Computed values

At the r²SCAN+rVV10 level, S replacing one Ge atom in isolated 1L puckered GeS (remark: the same atoms are lower as another defect; such values missed their lab check) shows a transition level above valence band (+1/0) of -0.12 eV, a transition level below conduction band (+1/0) of 2.10 eV and a transition level relative to the vacuum level (+1/0) of -5.46 eV.